Computed values

crystal; symmetry; system; method; mean atomic volume [A^3/atom]
Si2CO6; C2; -1% uniaxial strain along [010]; PBE; 11
MnRu3; P4/mmm; -; PBE; 13